Li2TaNbO6 in #146 was studied in hybrid DFT (HSE06), where its calculated band gap equals 4.96 eV.